Calculated properties

- RuSbO4 (P21/c), 99Ru Mössbauer spectrum: r2SCAN meta-GGA isomer shift against Ru metal (Ru) -0.56 mm/s, quadrupole coupling (Ru) -1.00 mm/s, field gradient Vzz (Ru) -12.9 ×10²¹ V/m², field gradient's asymmetry (Ru) 0.51
- SrRuRhB2 (I-4m2, No. 119), 99Ru Mössbauer parameters: r2SCAN meta-GGA isomer shift against Ru metal (Ru) -0.16 mm/s, quadrupole coupling (Ru) 0.99 mm/s, field gradient Vzz (Ru) 12.8 ×10²¹ V/m², field gradient's asymmetry (Ru) 0.00
- BaMgRuP (P4/nmm, No. 129), 99Ru Mössbauer parameters: r²SCAN+rVV10 isomer shift against Ru metal (Ru) -0.38 mm/s, quadrupole coupling (Ru) 0.35 mm/s, field gradient Vzz (Ru) 4.57 ×10²¹ V/m², field gradient's asymmetry (Ru) 0.00
- Sc4Mg3Ru (P4/mmm, No. 123), 99Ru Mössbauer parameters: r2SCAN meta-GGA isomer shift against Ru metal (Ru) -0.02 mm/s, quadrupole coupling (Ru) 0.28 mm/s, field gradient Vzz (Ru) 3.63 ×10²¹ V/m², field gradient's asymmetry (Ru) 0.00
- BaRuO4F (P-1, No. 2), 99Ru Mössbauer parameters: r2SCAN meta-GGA isomer shift against Ru metal (Ru) 0.75 mm/s, quadrupole coupling (Ru) -0.73 mm/s, field gradient Vzz (Ru) -9.44 ×10²¹ V/m², field gradient's asymmetry (Ru) 0.25
- La4RuAg3 (P4/mmm), 99Ru Mössbauer spectrum: r2SCAN meta-GGA isomer shift against Ru metal (Ru) 0.03 mm/s
- Y3RuAl3 (C2/m, No. 12), 99Ru Mössbauer parameters: r2SCAN meta-GGA isomer shift against Ru metal (Ru) -0.01 mm/s, quadrupole coupling (Ru) -0.69 mm/s, field gradient Vzz (Ru) -8.87 ×10²¹ V/m², field gradient's asymmetry (Ru) 0.54
- NbRu2Zn (Fm-3m, No. 225), 99Ru Mössbauer parameters: r2SCAN meta-GGA isomer shift against Ru metal (Ru) -0.27 mm/s, quadrupole coupling (Ru) 0.00 mm/s
- Li2CaRuF8 (Cmmm, No. 65), 99Ru Mössbauer parameters: r2SCAN meta-GGA isomer shift against Ru metal (Ru) -0.34 mm/s, quadrupole coupling (Ru) 1.06 mm/s, field gradient Vzz (Ru) 13.7 ×10²¹ V/m², field gradient's asymmetry (Ru) 0.15
- HfRu2Al10 (Cmcm, No. 63), 99Ru Mössbauer parameters: r2SCAN meta-GGA isomer shift against Ru metal (Ru) -0.32 mm/s, quadrupole coupling (Ru) 0.17 mm/s, field gradient Vzz (Ru) 2.14 ×10²¹ V/m², field gradient's asymmetry (Ru) 0.49
- LiSr3RuO6 (R-3c), 99Ru Mössbauer spectrum: r2SCAN meta-GGA isomer shift against Ru metal (Ru) 0.09 mm/s, quadrupole coupling (Ru) -0.07 mm/s, field gradient Vzz (Ru) -0.95 ×10²¹ V/m², field gradient's asymmetry (Ru) 0.00
- SrCaLa2Ru (P4/mmm, No. 123), 99Ru Mössbauer parameters: r2SCAN meta-GGA isomer shift against Ru metal (Ru) -0.02 mm/s, quadrupole coupling (Ru) -0.89 mm/s, field gradient Vzz (Ru) -11.4 ×10²¹ V/m², field gradient's asymmetry (Ru) 0.00
- CaRuF6 (R-3), 99Ru Mössbauer spectrum: r2SCAN meta-GGA isomer shift against Ru metal (Ru) -0.33 mm/s, quadrupole coupling (Ru) 1.94 mm/s, field gradient Vzz (Ru) 25.0 ×10²¹ V/m², field gradient's asymmetry (Ru) 0.05
- Y2RuZn (Fm-3m), 99Ru Mössbauer spectrum: r2SCAN meta-GGA isomer shift against Ru metal (Ru) 0.05 mm/s, quadrupole coupling (Ru) 0.00 mm/s
- Ba2FeRuO6 (Fm-3m, No. 225), 99Ru Mössbauer parameters: r2SCAN meta-GGA isomer shift against Ru metal (Ru) -0.02 mm/s, quadrupole coupling (Ru) -0.02 mm/s, field gradient Vzz (Ru) -0.21 ×10²¹ V/m², field gradient's asymmetry (Ru) 0.00
- RuOI2 (Immm, No. 71), 99Ru Mössbauer parameters: r²SCAN+rVV10 isomer shift against Ru metal (Ru) -0.35 mm/s, quadrupole coupling (Ru) -0.36 mm/s, field gradient Vzz (Ru) -4.69 ×10²¹ V/m², field gradient's asymmetry (Ru) 0.47